Computed values

1. C<sub>2</sub>SiZr (R3m), (0001) biaxial strain, ε = +1.2%: PBEsol out-of-plane strain ε<sub>⊥</sub> for the (0001) orientation -0.646 %